At the r2SCAN+rVV10 level, orthorhombic LaO(O3) (Pmn2_1) shows an enthalpy of formation of -1.77 eV per atom.

At the r²SCAN level, SrBeSiO(BO3)2 (R3) shows an enthalpy of formation of -2.87 eV per atom.